Computed values

compound; symmetry; system; functional; remark; WF [eV]
Pb₂RuSrO₆ (001); P2₁/c, no. 14; 16.6 Å film; r2SCAN; doubtful; 4.02
Sc2HfRu3; P4/mmm; (101) surface, 9.1 Å film; HSE12; -; 3.58
CuNi₃Co₆ (010); Amm2, no. 38; 12.3 Å film; PBEsol; -; 4.57
HfTeSe₄; -; Y-on-Hf substitution in a sheet, 16.7% Y; PBEsol; doubtful; 5.88
MnAsSe; P21/c; (001) surface, 5.3 Å film; HISS; doubtful: this k-mesh is coarse for a metal; 4.93
BaSr2Zn4; Immm; (100) surface, 11.0 Å film; HSE06; -; 2.86
ZnIr₅Nb₄ (101); P4/mmm, no. 123; 8.5 Å film; r2SCAN+SOC; -; 4.21
WGeAs (010); C2/m, no. 12; 4.9 Å film; HSE06; doubtful; 4.72